First-principles data

- bare Ru(0001), intact adsorbed MoO2Cl2, coverage 0.99 per nm²: r2SCAN on r2SCAN+rVV10 geometries (remark: partly dissociated, with a bond stretched by over 18%; at best metastable, as a reacted form is lower) adsorbate-modified work function 4.93 eV
- bare Mo(110) surface, intact adsorbed W(CO)6, 0.89 nm⁻² coverage: r2SCAN on r2SCAN+rVV10 geometries (remark: partly dissociated, with a bond stretched by over 18%) adsorbate-modified work function 5.02 eV